Compound  Symmetry  Case  Theory  Result  measured
TmNi₃Ga₂(303̄1) surface  P6/mmm  -  RPBE  E_ads(H) from RPBE -0.53 eV  -
Pd₅ZnS  P4/mmm  -  r2SCAN meta-GGA  modulus of elasticity in shear 51 GPa; elastic modulus 138 GPa  -
ScNi4Sn  F-43m  (111) surface  RPBE  RPBE molecular adsorption energy of CO -1.31 eV  -
wurtzite magnesium selenide  P6₃mc  -  HSE06 hybrid DFT  theoretical minimum direct energy gap 3.68 eV  MgSe (zinc blende, F-43m): band gap 4.05 eV (300 K)
ZnIn₂SnP₄(110) surface  I4̄2m  -  r2SCAN+rVV10  electron affinity (semilocal DFT) 4.28 eV; semilocal IP 5.38 eV  -
DyIrIn(112̄1) surface  P6̄2m  -  RPBE  E_ads(C) from RPBE 2.494 eV; ΔE_CH₃* (RPBE) 0.55 eV; RPBE adsorption energy of C relative to that of CH₃ 1.94 eV  -
In₄BiAs₃  P4̄3m  -  r2SCAN+rVV10  mass per unit volume 6.10 g cm⁻³; energy relative to competing phases 37 meV/atom; cohesion energy 3.03 eV per atom; N(EF) 0.00 per eV per atom  -
Tm₂Si₂O₇ (thulium disilicate)  C2/m  -  HSE06 hybrid DFT  E_f -3.41 eV per atom  -